- gaseous Ti(OH)4, name: tetrahydroxotitanium: binary-encounter-Bethe (BEB) theory on Hartree-Fock orbitals with an ωB97M-V threshold (remark: not checked against measurements; Hartree-Fock's electronic state may differ from DFT's) maximum total ionisation cross section by electron impact 10.4 Å², incident electron energy at maximum ionization cross section 96 eV
- NH<sub>3</sub> on Mo(321): detailed balance with unit sticking on r2SCAN+rVV10//rev-vdW-DF2 (remark: the same calculation in rev-vdW-DF2 missed its lab check on binding energies) desorption rate constant at 200 °C, log10(k/s⁻¹) 2.2, desorption rate constant at 300 °C, log10(k/s⁻¹) 4.4, desorption rate constant at 400 °C, log10(k/s⁻¹) 5.9
- HfO<sub>2</sub>:(Al,F) in the polar Pca2₁ phase, 6.25% cation-site Al and 3.12% anion-site F, σ = 0, Hf<sub>30</sub>Al<sub>2</sub>O<sub>62</sub>F<sub>2</sub> SQS (one configuration), homogeneous P reversal through Pbcm, O anions traversing the metal planes: GGA-PBEsol (remark: the same calculation in r2SCAN+rVV10 missed its lab check; real films switch at far lower fields) E<sub>c</sub>,int from the path's maximum slope, forward direction 15.9 MV/cm, E<sub>c</sub> (intrinsic, max. path slope, backward) 14.0 MV/cm
- a-InZnO (In:Zn = 2:1), In atom (bonded to 5 O; to 6 O without the defect; 3.59 Å from the defect) at interstitial H (charge +1; as a hydroxyl; nearest metals In at 2.6 Å, In at 2.6 Å, Zn at 2.7 Å, Zn at 2.8 Å and Zn at 3.0 Å): r2SCAN meta-GGA (remark: not checked against measurements; a learned potential made the glass; includes a lasting rearrangement of the glass; without the cell's charged background, about 0.2 eV higher per unit of positive charge; with the core hole its sign may differ) initial-state In 1s core-level shift (CLS) from the mean In binding energy in the defect-free film 0.00 eV, In 1s binding energy shift without final-state effects, relative to the same atom in the absence of the defect -0.09 eV
- interstitial Ti in amorphous W<sub>36</sub>Si<sub>14</sub>N<sub>50</sub>, relaxed from the largest voids, site-averaged: r2SCAN meta-GGA (remark: a learned potential made the glass) net Bader charge on Ti in the relaxed resting position 1.78 e, volume enclosed by the zero-flux surfaces around Ti at its equilibrium site 9.6 Å^3, magnetic moment of Ti at rest (not at a saddle point) 0.0 Bohr magnetons, distance from Ti to its nearest neighbor at rest 1.98 Å
- a 3-atom Mg cluster on W(110), lowest flat-lying form: r2SCAN+rVV10 shortest Mg-Mg distance in the cluster 3.20 Å, d<sub>min</sub> to surface W 2.75 Å, net Bader charge of the cluster 3.46 e, μ<sub>spin</sub>(cluster), Hirshfeld 0.0 Bohr magnetons, cluster/support interaction energy with the isolated cluster kept at its adsorbed geometry (positive for attraction) 7.12 eV
- Pb<sub>3</sub>Au (No. 121), r2SCAN-optimized geometry: HSE06 hybrid DFT ballistic conductance per unit area across the (001) plane 0.444 ×10¹⁵ S/m², ballistic conductance per unit area across the (100) plane 0.320 ×10¹⁵ S/m², ballistic conductance per unit area across the (110) plane 0.318 ×10¹⁵ S/m², ballistic conductance per unit area across the (101) plane 0.429 ×10¹⁵ S/m², ballistic conductance per unit area across the (111) plane 0.414 ×10¹⁵ S/m²
- a-HfO<sub>2</sub> (6.7 OH/nm²), N atom (in C8H25N4Sn; bonded to H, 2 C and Sn; donating an H bond to O) of reacted Sn(NMe2)4 (turned into C8H25N4Sn (with H from the slab, on Hf and O)), coverage 0.84 × 10¹⁴ cm⁻²: r2SCAN ΔSCF on r2SCAN+rVV10 geometries (remark: not checked against measurements; one small patch, and a learned potential made the glass; other products may be lower) N 1s BE shift vs. N bonded to 2 C and Sn in Sn(NMe2)4(g) 1.06 eV, initial-state contribution to the N 1s core-level shift relative to N bonded to 2 C and Sn in gas-phase Sn(NMe2)4 1.64 eV, final-state (screening) part of the N 1s shift (relative to N bonded to 2 C and Sn in gaseous Sn(NMe2)4) -0.58 eV
- association complex formed by MoO<sub>2</sub>F<sub>2</sub> and Al(CH<sub>3</sub>)<sub>2</sub>Cl in the gas phase before they exchange ligands to yield MoO<sub>2</sub>ClF and Al(CH<sub>3</sub>)<sub>2</sub>F, total electron spin 0: ωB97X-D3(BJ) Mo–F distance (bond broken in the reaction) 1.85 Å, MBO of the Mo–F bond that breaks in the reaction 0.86, Al–Cl distance (bond broken in the reaction) 2.32 Å, MBO of the Al–Cl bond that breaks in the reaction 0.53, d(Mo–Cl) for the bond formed by the reaction 2.52 Å, Mo–Cl Mayer BO (bond made in the reaction) 0.66
- a-InZnO (In:Zn = 1:2), O atom (neighbours Zn at 2.09 Å (which has 4 O), In at 2.12 Å (5 O), Zn at 2.12 Å (4 O), In at 2.14 Å (6 O); 2.45 Å from the defect) at an O vacancy holding one H (charge +1; as H on metal; the missing O was bonded to 1 In and 2 Zn; nearest metals Zn at 1.9 Å, In at 2.0 Å, Zn at 2.0 Å, In at 3.2 Å and Zn at 3.3 Å): r2SCAN meta-GGA (remark: not checked against measurements; a learned potential made the glass; without the cell's charged background, about 0.2 eV higher per unit of positive charge; with the core hole its sign may differ) initial-state O 1s core-level shift (CLS) from the mean O binding energy in the defect-free film 0.37 eV, O 1s binding energy shift without final-state effects, relative to the same atom in the absence of the defect 0.44 eV
- intermediate in the aqueous cleavage of the Si-O bond of Si(OH)2-O in the ring Si(OH)2O(Si(OH)2O)2 (a cluster model of strained SiO2) by water, 3 further explicit waters, in pure water, associative path; at this point: adduct: ωB97M-V/SMD//B3LYP-D4 WBI of the Si–O bond to the leaving group 0.62, IAO atomic charge at the Si centre 1.87 e, q<sub>IAO</sub>(leaving O) -1.02 e
- dried amorphous SiO2, with strained, exposed Si and 1.4 free OH per nm², Cl atom (in Cl5Si2; bonded to Si; one of 5 alike) of reacted Si2Cl6 (split into Cl5Si2 (on O) and Cl (on Si)), coverage 0.69 per nm²: HSE06 ΔSCF on r2SCAN+rVV10 geometries (remark: its lab check passed, but had no case like this; one small patch, and a learned potential made the glass; the surface is metastable, as it has a lower form; other products may be lower) Cl 2p3/2 binding energy (referenced to the vacuum level of the adsorbate-free surface, calibrated to one measured line) 205.89 eV